Computed values

F diffusion along the Σ7 (321)[-111] symmetric tilt grain boundary in fcc Rh
functional: DFT-r2SCAN
remark: this method missed its lab check
Q = E_f + Em along [-111] (E_f = 0 if no defect must form): 1.23 eV
Q = E_f + Em along [1-45] (E_f = 0 if no defect must form): 1.81 eV
minimum activation energy over directions, referenced to bulk diffusion: -1.23 eV
minimum Qgb plus segregation energy, relative to lattice diffusion: -2.62 eV

hexagonal indium nitride (P63mc), wurtzite structure, in shear on (10-10) along [-12-10], other stresses relaxed
functional: DFT-r2SCAN
remark: this method missed its lab check
theoretical shear strength at the first true-stress peak: 9.08 GPa
theoretical strength as a fraction of the shear modulus (τth/μ): 0.161

β-molybdenum disilicide, Au interstitial (Au(i))
functional: r2SCAN with HSE06 band edges
remark: a lower state may be missing; a charge may not be stable; a further charge may be stable; this method missed its lab check
highest stable charge state: 1 e
lowest value of q among the stable charge states: -1 e

W_Mo substitutional defect in amorphous Mo2C, mean over sites
functional: PBEsol on r2SCAN geometries
remark: not checked against measurements; a learned potential made the glass
energy of substitution with W and Mo chemical potentials taken from the bulk elements: 0.17 eV

hexagonal tantalum nitride (P-62m), S interstitial (S(i)), most stable site, S taken from S2 gas
functional: r2SCAN+rVV10 on rescaled r2SCAN geometries
remark: not checked against measurements; the small cell strains the interstitial, raising its energy
solution energy without ZPE correction: 3.69 eV
ZPE-corrected solution energy (ZPE from r2SCAN): 3.76 eV

amorphous ternary oxide containing indium and gallium in a mole ratio of 3 to 1, O atom (neighbours Ga at 1.97 Å (which has 5 O), In at 2.24 Å (4 O), In at 2.24 Å (6 O), In at 2.28 Å (5 O); 2.61 Å from the defect) at an O vacancy (charge 0; the missing O was bonded to 3 In and 1 Ga; nearest metals In at 1.7 Å, In at 2.0 Å, Ga at 2.4 Å, In at 2.7 Å and In at 3.6 Å), 1 eV broadening, energy scale calibrated to ZnO's measured peak
functional: r2SCAN with half a core hole
remark: not checked against measurements; a learned potential made the glass
X-ray absorption cross-section σ at O K-edge peak 1 of 3: 1.38 Mb
O K-edge XANES peak height (absolute cross section, 2nd of 3 peaks): 0.66 Mb
O K-edge absorption cross section at the 3rd of 3 peaks: 0.46 Mb

one extra H2O molecule (intact or dissociated into two OH groups) in amorphous In-Ga-Zn-O (In:Ga:Zn = 2:1:2)
functional: HISS
remark: a learned potential made the glass; not checked against measurements, and a related check on crystals missed
σ(E_2OH − E_molecular) at sites beside voids: 0.33 eV

zircon-type ZrSiO4, H-F pair (H(i)–F(O)), charge +1, spin 1/2, about C1 symmetry, nucleus: Zr with 7 O at 2.12 to 2.49 Å and 1 F at 2.35 Å, with the most spin
functional: r2SCAN on HSE06 geometries
remark: this charge is never the stable one
atomic spin population (Voronoi partitioning): 0.660 electrons

cubic yttrium oxide (Ia-3), Si atom occupying an Y lattice site (Si(Y)), on the Y site with 6 O neighbours at a mean 2.28 Å, net spin 1 μB at charge +2 and 0 μB at charge +1
functional: DD-r2SCAN
remark: the host also self-traps holes; such barriers missed their lab check, and real ones can be far lower
Marcus barrier for hole capture in charge state +1: 0.00 eV

tetragonal ordered In0.5Al0.5P (P-4m2), Pd atom occupying an In lattice site (Pd(In))
functional: DFT-HSE06
remark: less sure for a partly filled d or f shell
ε(+1/0) − Ev: 0.31 eV
Ec − ε(+1/0): 1.96 eV
ε(0/−1) − Ev: 0.87 eV
Ec − ε(0/−1): 1.39 eV
ε(−1/−2) − Ev: 1.51 eV
Ec − ε(−1/−2): 0.75 eV

ferroelectric Pca2_1 Hf0.5Zr0.5O2(001) film sandwiched between W(110) electrodes under short-circuit conditions, 8 cation planes thick, ordered alloy, bcc W strained to fit the film, abrupt single-domain model, polarization counted from cubic fluorite, polarized from bottom to top, with one added H atom in the bottom electrode, one per 79 Å², neutral cell, planes counted from the interface that the polarization points away from
functional: r2SCAN+rVV10
remark: not checked against measurements
band shift due to the defect at cation plane 1, relative to EF: -0.02 eV
band shift due to the defect at cation plane 2, relative to EF: -0.01 eV
band shift due to the defect at cation plane 3, relative to EF: -0.01 eV
band shift due to the defect at cation plane 4, relative to EF: -0.01 eV
band shift due to the defect at cation plane 5, relative to EF: 0.00 eV
band shift due to the defect at cation plane 6, relative to EF: 0.00 eV

shorted thin-film capacitor of wurtzite-structured Al0.67Sc0.33N(0001) with Ti-terminated TiN(111) as top and bottom electrodes, 8 cation planes thick, ordered alloy with zigzag chains of the rarer cation, rock-salt TiN strained to fit the film, abrupt single-domain model, with Al in place of all the outermost cations at its top interface, polarized toward the top interface
functional: r2SCAN+rVV10
remark: not checked against measurements; the electrode is strained by up to 5.6%
zero-field out-of-plane polarisation of the structure at the film centre, referenced to the layered hexagonal structure: 111.1 μC/cm2
displacement field D in the middle of the film: 114.3 μC/cm2
out-of-plane strain εzz in the middle of the film (vs. bulk at the same in-plane lattice constants): 0.8 %